Computed values

| Formula | Case | Method | Remark | Result |
|---|---|---|---|---|
| surface reaction Al(C₂H₅)₂Br* → Al(C₂H₅)₂* + Br* on the Al-terminated γ-TiAl(110) surface | - | rev-vdW-DF2 | this method missed its lab check; a reactant or product has no intact minimum; further bonds break past the saddle | forward activation barrier from the adsorbed reactant 0.13 eV; Ea,app (from the gas-phase reactant) -1.39 eV |
| reaction Mo(CH2CHCH2)Cp(CO)* → MoCp(CO)* + CH2CHCH2* on Mo(321) | - | RPBE//rev-vdW-DF2 | - | forward activation barrier from the adsorbed reactant 0.46 eV |
| MoCl₅_ads → MoCl₄_ads + Cl_ads on silicon-terminated Mo₅Si₃(110) | - | rev-vdW-DF2 | this method missed its lab check; it probably has a faster way to split | forward activation barrier from the adsorbed reactant 0.13 eV; Ea,app (from the gas-phase reactant) -3.78 eV |
| reaction Ru(dmbd)(CO)3* → Ru(CH3C(CH2)C(CH2)CH2)(CO)3* + H* on Ru/Si-terminated CsCl-type RuSi(110) | dmbd: 2,3-dimethylbutadiene | r2SCAN+rVV10//rev-vdW-DF2 | the same calculation in rev-vdW-DF2 missed its lab check | forward activation barrier from the adsorbed reactant 1.11 eV; Ea,app (from the gas-phase reactant) 0.11 eV |
| the reaction CF3C(O)2CHC(CF3)O* → hfac* + O* on Ir(211) | hfac: hexafluoroacetylacetonate | RPBE//rev-vdW-DF2 | - | forward activation barrier from the adsorbed reactant 1.06 eV |
| the reaction AlH(N(CH3)3)* → Al(N(CH3)3)* + H* on Al-terminated θ-CuAl2(001) | - | RPBE//rev-vdW-DF2 | the surface itself rearranges | forward activation barrier from the adsorbed reactant 0.39 eV |
| WO(N(CH₃)₂)* → W(N(CH₃)₂)* + O* on W(110) | - | RPBE//rev-vdW-DF2 | - | forward activation barrier from the adsorbed reactant 1.32 eV |
| reaction Ir(cyclo[CCH2CH2CHCHCH2CH2CH])(EtCp)* → Ir(EtCp)* + cyclo[CCH2CH2CHCHCH2CH2CH]* on Si-terminated IrSi(011) (axes b < a < c) | - | RPBE//rev-vdW-DF2 | the path may rise further; the barrier may be far too high, as the path may not begin at the reactant's lowest pose; only an estimate, as no saddle converged | forward activation barrier from the adsorbed reactant 0.90 eV |
| the reaction Ru(Me-amd)* → Ru(CH3NC(CH3)NCH2)* + H* on Ru(10-15) | Me-amd: N,N'-dimethylacetamidinate | RPBE//rev-vdW-DF2 | - | forward activation barrier from the adsorbed reactant 0.46 eV |
| SiI₃N(CH₃)₂(a) → SiI₂N(CH₃)₂(a) + I(a) on the Si-terminated (111) face of TiSi₂, Strukturbericht C54 | - | optB88-vdW//rev-vdW-DF2 | the same calculation in rev-vdW-DF2 missed its lab check | forward activation barrier from the adsorbed reactant 0.29 eV; Ea,app (from the gas-phase reactant) -0.72 eV |
| COH(a) → OH(a) + C(a), TiN(100), N/Ti termination | - | rev-vdW-DF2 | this method missed its lab check | forward activation barrier from the adsorbed reactant 0.32 eV |
| the reaction SiH2I* → SiHI* + H* on Si-terminated tetragonal MoSi2(112) | - | optB88-vdW//rev-vdW-DF2 | the same calculation in rev-vdW-DF2 missed its lab check | forward activation barrier from the adsorbed reactant 0.76 eV |
| the reaction Al(C2H5)(acac)* → Al(C2H5)* + acac* on Al/Co-terminated CoAl(110) | acac: acetylacetonate | RPBE//rev-vdW-DF2 | the program warned about an electronic state; the saddle has no imaginary mode on a rigid slab; DFT didn't follow the whole path | forward activation barrier from the adsorbed reactant 0.86 eV |
| the reaction CC(O)C(O)O* → CCO* + CO2* on Cu(111) | - | rev-vdW-DF2 | this method missed its lab check | forward activation barrier from the adsorbed reactant 0.09 eV |
| the reaction CH3CHCH2* → CH2CHCH2* + H* on Rh(111) precovered with 9.9 CO per nm² | 1.01 nm² cell | r2SCAN+rVV10//rev-vdW-DF2 | the same calculation in rev-vdW-DF2 missed its lab check on clean surfaces' barriers; the slab's lower magnetic state isn't used | forward activation barrier from the adsorbed reactant 0.29 eV; reverse activation barrier from the separately adsorbed products 0.59 eV; ΔETS relative to the clean surface (gas-phase reference for both) 0.72 eV |
| reaction Ti(N(CH3)2)2Cl* → Ti(N(CH3)2)Cl* + N(CH3)2* on Al-terminated Al3Ti(110) | - | r2SCAN+rVV10//rev-vdW-DF2 | the same calculation in rev-vdW-DF2 missed its lab check; may include the slab's own magnetism | forward activation barrier from the adsorbed reactant 0.84 eV |